Simulation summary

Crystal & Symmetry & System & Method & Remark & Unstable stacking fault energy γ_usf with relaxation only normal to the slip plane [mJ/m²] & Fractional slip displacement at the energy maximum, relaxed only along the plane normal & τ_max (relaxed only along the normal) [GPa] \\
\hline
carborundum (SiC) & F-43m & glide on (111) with slip vector 1/2[1-10], shuffle set, p = 2×10²⁰ cm⁻³ & DFT-r2SCAN & not checked against measurements & 4139 & 0.5 & 43.99 \\